First-principles data

- Sc₂RuCo (P4/mmm), (110) surface plane, t_film = 11.1 Å: DFT-PBEsol surface energy 2.05 J/m²
- Fe₃Al₂ (Fdd2), (100) surface plane, t_film = 6.4 Å: DFT-PBEsol (remark: doubtful: the cells may differ in a second way, such as a distortion that only some of them made, so their differences needn't come from the stated change) surface energy 2.03 J/m²
- anti-B-sesquioxide-type Mg₃N₂ (C2/m), (100) surface plane, t_film = 15.3 Å: DFT-r2SCAN surface energy 1.59 J/m²
- CoCuO₃ (R-3), (11-20) surface plane, t_film = 7.2 Å: DFT-PBEsol surface energy 1.16 J/m²
- HfTiTaPd (P4mm), (110) surface plane, t_film = 9.1 Å: r2SCAN+SOC (remark: doubtful: it includes the strain energy of another functional's geometry) surface energy 2.10 J/m²
- roterbärite (CuPdBiSe₃), (001) surface plane, t_film = 6.7 Å: DFT-HSE06 surface energy 0.18 J/m²
- wolframite-type FeMoO₄ (P2/c), (001) surface plane, t_film = 9.8 Å: DFT-r2SCAN surface energy 0.93 J/m²
- Cd3Zn2S2Te3 (R3m), (11-20) surface, 8.5 Å film: DFT-PBEsol surface energy 0.19 J/m²